Simulation summary

Calculations on F_{O}-Ge_{Si} in α-quartz silica (P3₂21, #154) (charge 0, spin 1/2, about C1 symmetry, nucleus: O with 2 Si at 1.61 to 1.62 Å, 2.8 Å from the atom with the most spin) with hybrid DFT (HSE06) yield a net p spin on the atom (in its PAW sphere) of 0.039 electrons.
With DFT (r2SCAN), we obtain for ZrO₂ (polar orthorhombic Pca2₁) doped with Pb on 3.12% of the cation sublattice and charge-balanced by vacancies on 1.56% of O sites (zero pressure, single Zr₃₁PbO₆₃ SQS realization, uniform (no nucleation or domain walls) switching via Pbcm with through-plane O displacement past the cations) (remark: the same calculation in r2SCAN+rVV10 missed its lab check; real films switch at far lower fields) an intrinsic coercive field from the path's steepest slope (forward) of 14.1 MV/cm and an intrinsic coercive field from the path's steepest slope (backward) of 14.1 MV/cm.
Calculations on the surface reaction CCHCCHC_ads → CHCCHC_ads + C_ads over Ru(101̄1) with r2SCAN+rVV10//rev-vdW-DF2 (remark: not checked against measurements) yield a reaction energy (each species adsorbed separately) of -0.91 eV.
With RPBE, we obtain for Ag at the coincidence interface of Cu(111) with Ta-terminated WC-type TaN(0001) (one solute atom per 0.66 nm², matched at 4:3 surface cells, rotated by 30°, TaN strained by -0.6% and -0.6%) (remark: the same calculation in r2SCAN missed its lab check; an idealized interface, with no sites tried inside the TaN; the conductor would break within itself first) a Rice-Wang change in the work of separation per solute atom (negative if embrittling) (solute on the TaN fracture surface) of -1.02 eV.
Calculations on an In atom (bonded to 6 O; 2.61 Å from the defect) at interstitial H (charge +1; as a hydroxyl; nearest metals Zn at 2.4 Å, Zn at 2.5 Å, In at 2.6 Å, Ga at 2.9 Å and In at 3.0 Å) in amorphous InGaZnO4 (cooled at 3 K/ps) with DFT (r2SCAN) (remark: such values missed their lab check, which had only other elements; a learned potential made the glass; includes a lasting rearrangement of the glass) yield a quadrupole coupling C_Q of ¹¹⁵In of 202 MHz and a field-gradient asymmetry η of 0.86.
With DFT (LDA), we obtain for rutile TiO2 ((100) film strained 50% of the way to the lattice of WO2, space group Pnnm, the ideal rutile cell's axes) (remark: not checked against measurements; undoped rutile TiO2 comes out much too soft) an ionic polarization from formal charges of 0.0 μC/cm².
With ωB97M-V/SMD//B3LYP-D4, we obtain for the first transition state in the aqueous cleavage of the Si-C bond of Si(OH)3-CH2SiH3 (a cluster model of SiC or SiCO) by two HF (3 further explicit waters, etchant at 1 mol/L, its parts already together, associative path; at this point: Si-F forms) a Si-C Wiberg bond order (bond to the leaving group) of 0.77, an intrinsic atomic orbital charge on the central Si of 1.82 e, an intrinsic atomic orbital charge on the leaving C of -1.12 e and a Si-F Wiberg bond order (forming bond) of 0.20.
Calculations on Al lattice sites left vacant at random in Al₈Mo₃ (C2/m, #12) (6.1 defects per 100 lattice sites, i.e. 8% of the Al sublattice) with LDA on PBEsol geometries yield a density of states at the Fermi level of 0.32 states/(eV atom).
Calculations on an O atom (bonded to 2 In and 1 Ga at 1.80 to 2.21 Å) in amorphous multicomponent oxide with In, Ga and Zn cations in a mole ratio of 2:1:1 (melt-quench model no. 5, without defects) with HSE06 on r2SCAN geometries (remark: such values missed their lab check; a learned potential made the glass) yield a quadrupole coupling C_Q of ¹⁷O of 5.39 MHz.
With DFT (PBEsol), we obtain for the Be_{Hf} defect in m-hafnium oxide (relaxed off-site Be, interstitial–vacancy-like configuration, defect charge -2) an on-site force constant of Be (softest direction) of 7.6 eV/Å², an on-site force constant of Be (intermediate direction) of 16.4 eV/Å² and an on-site force constant of Be (stiffest direction) of 25.1 eV/Å².
With ωB97M-V//ωB97X-D3(BJ), we obtain for the gas-phase dissociation Al(NMe3) → Al + NMe3 (remark: not checked against measurements) a bond dissociation energy at 0 K of 0.57 eV.
Calculations on gaseous SiH3Cl with PBE0-D3(BJ) yield a dipole moment of 1.29 D, a HOMO energy of -9.04 eV, a calculated HOMO-LUMO gap of 8.58 eV, a zero-point energy of 68.4 kJ/mol and a standard entropy at 298 K of 251 J/(mol K).
With r2SCAN+rVV10, we obtain for the reaction [C6H15O3Si]* + Ru(tmm)(CO)3 → [C6H15O3Si]Ru(tmm)(CO)2* + CO (Ru(tmm)(CO)3 = tricarbonyl(trimethylenemethane)ruthenium) at a full inhibitor layer of trimethoxy(propyl)silane (bound by Si(nPr)(OMe)3 → SiC6H15O3* + ½ H2; 1.8 per nm²) on bare Pt(111) slab (surface cell area 1.67 nm²) (remark: not checked against measurements) a reaction energy (from the separated reactants to the adsorbed products) of 0.88 eV and a reaction energy (from the separated reactants to the separated products) of 1.10 eV.
With LAK on r2SCAN geometries, we obtain for an O atom (bonded to 2 Ga; 3.14 Å from the defect) at an O vacancy (charge 0; the missing O was bonded to 3 Ga; nearest metals Ga at 1.5 Å, Ga at 1.6 Å, Ga at 2.2 Å, Ga at 3.4 Å and Ga at 3.7 Å) in amorphous Ga-Zn oxide (Ga:Zn = 5:1) (remark: such values missed their lab check; a learned potential made the glass; the sign means little, as η is near 1) a quadrupole coupling C_Q of ¹⁷O of -4.84 MHz.
With B3LYP-D4/C-PCM, we obtain for the first transition state in the aqueous cleavage of the Ge-H bond of Ge(SiH3)2F-H (a cluster model of SiGe) by OH⁻ (3 further explicit waters, etchant at 1 mol/L, associative path; at this point: Ge-O forms and 2 H transfers) a Ge-H distance (bond to the leaving group) of 1.538 Å, a magnitude of the imaginary frequency of 708 cm-1, a Ge-O distance (forming bond) of 2.544 Å and an angle between the forming bond and the bond to the leaving group of 79 degrees.
Calculations on Al on Zr's site next to F on O's site in monoclinic ZrO2 (P21/c) (charge 0, on the O site with 3 Zr at 2.05 to 2.16 Å) with DFT (r2SCAN) (remark: such values missed their lab check) yield an initial-state O 1s binding-energy shift from the perfect crystal (one atom 5.3 Å from the defect's centre) of -0.16 eV.